With r2SCAN meta-GGA, we obtain for Ga4Al5 (R-3m) a volume of 16.7 Å³/atom.
Calculations on LiW2O4I2Br3 (C2/c) with r2SCAN+rVV10 yield a volume of 23.5 Å³/atom.
Calculations on Na2Pt3Sb (R-3m) with r2SCAN meta-GGA yield a volume of 19.0 Å³/atom.
With r2SCAN+rVV10, we obtain for YAsO3 (P4_12_12) a volume of 14.1 Å³/atom.
With r2SCAN meta-GGA, we obtain for Hf4Zr6Rh9AuSn2Bi8 (P-4) a volume of 21.8 Å³/atom.
With r2SCAN meta-GGA, we obtain for Lu2ZnS4 (P6_3mc) a volume of 22.5 Å³/atom.
Calculations on BaOs2Si2 (Fddd) with r2SCAN meta-GGA yield a volume of 20.5 Å³/atom.
Calculations on Ca2MgH6 (P-3m1) with HSE06+D3 yield a volume of 11.2 Å³/atom.